Calculated properties

With PET-OMat-S (machine-learned potential), we obtain for Sr<sub>2</sub>Rh<sub>3</sub>Sn (R-3m) an arithmetic mean of the Voigt and Reuss shear moduli of 34.49 GPa, a Young's modulus (Voigt–Reuss–Hill average) of 91.53 GPa, an elastic modulus C<sub>11</sub> of 137.2 GPa, an elastic modulus C<sub>12</sub> of 56.20 GPa, an elastic modulus C<sub>13</sub> of 61.60 GPa and an elastic modulus C<sub>33</sub> of 164.4 GPa.
With PET-OMat-S (machine-learned potential), we obtain for LiMg<sub>2</sub>NS (P4/mmm) an arithmetic mean of the Voigt and Reuss shear moduli of 70.05 GPa, a Young's modulus (Voigt–Reuss–Hill average) of 169.5 GPa, an elastic modulus C<sub>11</sub> of 207.3 GPa, an elastic modulus C<sub>12</sub> of 55.34 GPa, an elastic modulus C<sub>13</sub> of 56.58 GPa and an elastic modulus C<sub>33</sub> of 139.7 GPa.
With PET-OMAD-S (machine-learned potential), we obtain for BaLaRu<sub>2</sub>Ge<sub>2</sub> (P4mm) an arithmetic mean of the Voigt and Reuss shear moduli of 29.69 GPa, a Young's modulus (Voigt–Reuss–Hill average) of 77.78 GPa, an elastic modulus C<sub>11</sub> of 155.6 GPa, an elastic modulus C<sub>12</sub> of 54.20 GPa, an elastic modulus C<sub>13</sub> of 36.37 GPa and an elastic modulus C<sub>33</sub> of 83.21 GPa.
With PET-OMAD-S (machine-learned potential), we obtain for CuAu-ordered CuInS2 (P-4m2) an arithmetic mean of the Voigt and Reuss shear moduli of 23.48 GPa, a Young's modulus (Voigt–Reuss–Hill average) of 63.62 GPa, an elastic modulus C<sub>11</sub> of 118.4 GPa, an elastic modulus C<sub>12</sub> of 39.96 GPa, an elastic modulus C<sub>13</sub> of 62.59 GPa and an elastic modulus C<sub>33</sub> of 89.72 GPa.
With SevenNet-0 (machine-learned potential), we obtain for LaY<sub>3</sub>In<sub>4</sub>O<sub>12</sub> (Pm) an arithmetic mean of the Voigt and Reuss shear moduli of 50.91 GPa, a Young's modulus (Voigt–Reuss–Hill average) of 136.1 GPa, a max. Γ phonon freq. (computed cell) of 582.7 1/cm, an E<sub>mix</sub> (ref. LaInO<sub>3</sub> and YInO<sub>3</sub>, both Pnma) of 4.885 meV/atom, a ν<sub>H</sub> of 0.337 and a longitudinal sound velocity v<sub>l</sub> (polycrystalline) of 5.678 km/s.
With GGA-PBEsol, we obtain for Ca<sub>2</sub>TiGeO<sub>6</sub> (Fm-3m) an arithmetic mean of the Voigt and Reuss shear moduli of 116.0 GPa, a Young's modulus (Voigt–Reuss–Hill average) of 289.9 GPa, an elastic modulus C<sub>11</sub> of 349.5 GPa, an elastic modulus C<sub>12</sub> of 114.8 GPa and an elastic modulus C<sub>44</sub> of 115.1 GPa.
With SevenNet-0+D3(BJ) (machine-learned potential), we obtain for CsRbAuSb (P2<sub>1</sub>/m) (remark: doubtful: it relaxed to a cell whose proportions differ from the given one's by over 8%) an arithmetic mean of the Voigt and Reuss shear moduli of 7.16 GPa, a Young's modulus (Voigt–Reuss–Hill average) of 18.76 GPa, a ν<sub>H</sub> of 0.311, a longitudinal sound velocity v<sub>l</sub> (polycrystalline) of 2.104 km/s, a polycrystalline transverse sound velocity of 1.102 km/s and a Debye temperature from elastic wave velocities of 109.3 K.
Calculations on Sn<sub>3</sub>Ge<sub>3</sub>S<sub>3</sub>TeSe<sub>2</sub> (Cm) with GGA-PBEsol yield an arithmetic mean of the Voigt and Reuss shear moduli of 27.27 GPa, a Young's modulus (Voigt–Reuss–Hill average) of 68.22 GPa, a max. Γ phonon freq. (computed cell) of 203.7 1/cm, an E<sub>mix</sub> (ref. SnGeSTe and SnGeSSe, both R3m) of 4.672 meV/atom, a ν<sub>H</sub> of 0.251 and a longitudinal sound velocity v<sub>l</sub> (polycrystalline) of 3.827 km/s.
Calculations on GeSi<sub>5</sub>C<sub>6</sub> (Pmm2) with GGA-PBEsol yield an arithmetic mean of the Voigt and Reuss shear moduli of 180.5 GPa, a Young's modulus (Voigt–Reuss–Hill average) of 423.1 GPa, a ν<sub>H</sub> of 0.172, a Vickers hardness predicted by an empirical model of 27.25 GPa and a longitudinal sound velocity v<sub>l</sub> (polycrystalline) of 11.06 km/s.
Calculations on Mg2Y3In (P-3m1) with MACE-MPA-0 (machine-learned potential) yield an arithmetic mean of the Voigt and Reuss shear moduli of 28.83 GPa, a Young's modulus (Voigt–Reuss–Hill average) of 72.45 GPa, an elastic modulus C<sub>11</sub> of 99.46 GPa, an elastic modulus C<sub>12</sub> of 29.42 GPa, an elastic modulus C<sub>13</sub> of 20.09 GPa and an elastic modulus C<sub>33</sub> of 108.4 GPa.
With EAM (force field), we obtain for CuPdAu<sub>7</sub> (P312) an arithmetic mean of the Voigt and Reuss shear moduli of 33.05 GPa, a Young's modulus (Voigt–Reuss–Hill average) of 93.03 GPa, a max. Γ phonon freq. (computed cell) of 151.7 1/cm, an E<sub>mix</sub> (ref. Pd<sub>2</sub>Au<sub>7</sub> and Cu<sub>2</sub>Au<sub>7</sub>, both P-31m) of -0.792 meV/atom, a ν<sub>H</sub> of 0.408 and a longitudinal sound velocity v<sub>l</sub> (polycrystalline) of 3.466 km/s.
Calculations on Cd<sub>4</sub>Zn<sub>2</sub>SeS<sub>3</sub>Te<sub>2</sub> (C2) with GGA-PBEsol yield an arithmetic mean of the Voigt and Reuss shear moduli of 17.60 GPa, a Young's modulus (Voigt–Reuss–Hill average) of 47.78 GPa, a max. Γ phonon freq. (computed cell) of 285.4 1/cm, an E<sub>mix</sub> (ref. Cd<sub>2</sub>ZnS<sub>2</sub>Te and Cd<sub>2</sub>ZnSe<sub>2</sub>Te, both I-4m2) of 1.550 meV/atom, a ν<sub>H</sub> of 0.357 and a longitudinal sound velocity v<sub>l</sub> (polycrystalline) of 3.843 km/s.